27R-SiC (R3m), +2% uniaxial strain along [1-100], other dimensions held by DFT-PBEsol -> theoretical electronic band gap 1.78 eV; vs experimental value: unstrained SiC (6H, P63mc): band gap 3.05 eV (298 K)
CsInMo2O8 (P-3m1) by DFT (r2SCAN) -> theoretical electronic band gap 4.63 eV